Computed values

- ZrN (P63/mmc), wavelength: 800, thickness: 10: PBEsol, for the best-conducting or the mean polarisation (remark: above a zero of ε1 at 2.56 eV that is too damped to count) energy of the lowest plasmon for the best-conducting or the mean polarisation 13.75 eV
- L21 MgNi₂Sn: r2SCAN net magnetic moment 0.00 μB per atom
- Tl₄PbBi₃ (P4/mmm, no. 123): r²SCAN, intrinsic part, bands filled at 300 K spin Hall conductivity in r2SCAN 670 ħ/e S/cm, spin Hall conductivity in r2SCAN with the spin along its own flow 143 ħ/e S/cm
- MgCo2O4 (Imma): r2SCAN formation energy -1.74 eV per atom